DFT results

crystal, system, functional, remark, Bader charge of Rh (ground state) [e], "Bader charge of Rh (with the core hole, counting its charge) [e]", range of the initial-state Rh 3d5/2 shifts over the like atoms (highest less lowest) [eV]
bare Rh(111), "surface Rh atom (bonded to 9 Rh, and to C of the adsorbate; level with the adsorbate-free surface's top heavy atom; one of 6 alike) beside reacted InMe3 (split into CH3In (on Rh) and 2 × CH3 (on Rh)), coverage 1.01 per nm²", r2SCAN on r2SCAN+rVV10 geometries, other products may be lower, 0.04, -0.07, 0.08